First-principles data

BABF (space group P-62c), gap: HSE06; the Bethe-Salpeter equation (on r²SCAN's bands); BSE binding energy of the lowest singlet exciton: 1.550 eV; energy of the first bright exciton relative to the lowest singlet exciton: 659 meV; total oscillator strength per unit volume of the lowest-energy bright exciton: 4.65 per nm³; oscillator strength of the first bright exciton along its strongest polarization direction: 7.0 per nm³; singlet–triplet energy gap ΔEST: 177.1 meV